Simulation summary

Q: What does HISS + transition-state theory with r²SCAN prefactors give for O-vacancy defect in an a-Ga-Zn-O film composition of Ga:Zn = 1:5 (atomic) (150-atom cell, configuration 6) (remark: a learned potential made the glass; not checked against measurements; corrected for the glass's own relaxation)?
A: The defect diffusivity at 100 °C in charge state +2, as log10(D in cm²/s) is -19.9, the defect diffusivity at 200 °C in charge state +2, as log10(D in cm²/s) is -15.9, the defect diffusivity at 300 °C in charge state +2, as log10(D in cm²/s) is -13.3 and the defect diffusivity at 400 °C in charge state +2, as log10(D in cm²/s) is -11.4.